| compound | symmetry | case | theory | remark | result |
|---|---|---|---|---|---|
| (010) Mg<sub>2</sub>ZnSi surface | #38 | film 5.8 angstroms in thickness | r2SCAN | - | electronic DOS in a window of about ±0.2 eV centered on the Fermi energy 0.376 states/eV per atom |
| ordered Ta<sub>0.375</sub>Nb<sub>0.625</sub> | #123 | - | MACE-MPA-0 (machine-learned potential) | without LO-TO splitting | highest phonon wavenumber at q = 0 (without LO–TO splitting) 201 cm⁻¹ |